Simulation summary

Meep, on r²SCAN+rVV10 predicts that La3Te2S [P-3m1] has a wire-grid extinction ratio at 193 nm of 25.8 dB and a wire-grid transmittance at 193 nm of 28 %.

Meep, on r²SCAN with the gap of HSE06 gives Cu2GaBSe4 [I-4] a wire-grid extinction ratio at 193 nm of 30.4 dB and a wire-grid transmittance at 193 nm of 26 %.

Meep, on r²SCAN predicts that Sc8As4Se3 [C2/m] has a wire-grid extinction ratio at 193 nm of 20.6 dB and a wire-grid transmittance at 193 nm of 28 %.

Meep, on r²SCAN predicts that Ca2Ga7Ge [P-4m2] has a wire-grid extinction ratio at 193 nm of 9.5 dB and a wire-grid transmittance at 193 nm of 29 %.

Meep, on r²SCAN with the gap of HSE06 gives rutile-type VF2 a wire-grid extinction ratio at 193 nm of 1.6 dB and a wire-grid transmittance at 193 nm of 79 %.

Meep, on r²SCAN gives La4Sn2Sb [I-42d] a wire-grid extinction ratio at 193 nm of 14.4 dB and a wire-grid transmittance at 193 nm of 30 %.

Meep, on r²SCAN+rVV10 predicts that La3ZnO [Imma] has a wire-grid extinction ratio at 193 nm of 9.0 dB and a wire-grid transmittance at 193 nm of 22 %.

Meep, on r²SCAN with the gap of HSE06 predicts that GeAs2Se4 [R-3m] has a wire-grid extinction ratio at 193 nm of 6.8 dB and a wire-grid transmittance at 193 nm of 22 %.

Meep, on r²SCAN gives BaSr2O [Fd-3m] a wire-grid extinction ratio at 193 nm of -0.2 dB and a wire-grid transmittance at 193 nm of 20 %.

Meep, on r²SCAN gives Ag2Au3Ga [C2/c] a wire-grid extinction ratio at 193 nm of 14.9 dB and a wire-grid transmittance at 193 nm of 25 %.

Meep, on r²SCAN with the gap of HSE06 predicts that Tl2PbO4 [Fd-3m] has a wire-grid extinction ratio at 193 nm of 45.6 dB and a wire-grid transmittance at 193 nm of 28 %.

Meep, on r²SCAN+U with the gap of HSE06 gives Cr2TeO6 [P42/mnm] a wire-grid extinction ratio at 193 nm of 24.5 dB and a wire-grid transmittance at 193 nm of 27 %.

Meep, on r²SCAN predicts that Bi6RuO12 [R-3] has a wire-grid extinction ratio at 193 nm of 31.4 dB and a wire-grid transmittance at 193 nm of 27 %.

Meep, on r²SCAN+rVV10 with the gap of HSE06 gives RbMg4Bi3 [P4/mmm] a wire-grid extinction ratio at 193 nm of 8.0 dB and a wire-grid transmittance at 193 nm of 26 %.

Meep, on r²SCAN predicts that CaNi2Al [P63/mmc] has a wire-grid extinction ratio at 193 nm of 12.1 dB and a wire-grid transmittance at 193 nm of 25 %.

Meep, on r²SCAN+U with the gap of HSE06 predicts that CuFe2V3O12 [P-1] (gap: HSE06, wavelength: 193, period: 100, width: 30, height: 150) has a wire-grid extinction ratio at 193 nm of 35.0 dB and a wire-grid transmittance at 193 nm of 28 %.

Meep, on r²SCAN with the gap of G0W0@r²SCAN predicts that Y3RhO6 [R-3] (gap: G0W0, wavelength: 193, period: 100, width: 30, height: 150) has a wire-grid extinction ratio at 193 nm of 40.9 dB and a wire-grid transmittance at 193 nm of 18 %.

Meep, on r²SCAN gives Mn3GeC [Pm-3m] a wire-grid extinction ratio at 193 nm of 19.2 dB and a wire-grid transmittance at 193 nm of 30 %.

Meep, on r²SCAN+rVV10 gives In4Se [I4/m] a wire-grid extinction ratio at 193 nm of 4.4 dB and a wire-grid transmittance at 193 nm of 27 %.

Meep, on r²SCAN+rVV10 predicts that ZnIn2SnSb4 [I-42m] (gap: own, wavelength: 193, period: 100, width: 30, height: 150) has a wire-grid extinction ratio at 193 nm of 9.7 dB and a wire-grid transmittance at 193 nm of 27 %.

Meep, on r²SCAN predicts that HoCd3Pb [Imma] has a wire-grid extinction ratio at 193 nm of 5.0 dB and a wire-grid transmittance at 193 nm of 25 %.

Meep, on r²SCAN+rVV10 gives Y3CBi [Cmmm] a wire-grid extinction ratio at 193 nm of 14.2 dB and a wire-grid transmittance at 193 nm of 26 %.

Meep, on r²SCAN with the gap of HSE06 predicts that TlScS2 [P63/mmc] has a wire-grid extinction ratio at 193 nm of 22.3 dB and a wire-grid transmittance at 193 nm of 32 %.

Meep, on r²SCAN+U with the gap of VASP's G0W0@r²SCAN gives wolframite NiWO4 (gap: G0W0, wavelength: 193, period: 100, width: 30, height: 150) a wire-grid extinction ratio at 193 nm of 26.6 dB and a wire-grid transmittance at 193 nm of 28 %.

Meep, on r²SCAN with the gap of HSE06 gives Ba2V2O7 [P-1] a wire-grid extinction ratio at 193 nm of 23.9 dB and a wire-grid transmittance at 193 nm of 34 %.

Meep, on r²SCAN+rVV10 predicts that NaZnSb2 [Pmmn] has a wire-grid extinction ratio at 193 nm of 7.9 dB and a wire-grid transmittance at 193 nm of 26 %.

Meep, on r²SCAN+rVV10 gives Ni3Bi2Se2 [C2/m] a wire-grid extinction ratio at 193 nm of 11.6 dB and a wire-grid transmittance at 193 nm of 24 %.

Meep, on r²SCAN+D4 with the gap of HSE06 predicts that Sb2Si2Te5 [P-3m1] has a wire-grid extinction ratio at 193 nm of 13.9 dB and a wire-grid transmittance at 193 nm of 25 %.

Meep, on r²SCAN+rVV10 predicts that In3SbTe3 [I4132] has a wire-grid extinction ratio at 193 nm of 16.0 dB and a wire-grid transmittance at 193 nm of 26 %.

Meep, on r²SCAN with the gap of HSE06 gives Ruddlesden–Popper Ba3Zr2O7 a wire-grid extinction ratio at 193 nm of 21.0 dB and a wire-grid transmittance at 193 nm of 25 %.

Meep, on r²SCAN predicts that TbCr6Ge6 [Amm2] has a wire-grid extinction ratio at 193 nm of 19.8 dB and a wire-grid transmittance at 193 nm of 33 %.

Meep, on r²SCAN+rVV10 predicts that SbTe [Fm-3m] has a wire-grid extinction ratio at 193 nm of 37.1 dB and a wire-grid transmittance at 193 nm of 28 %.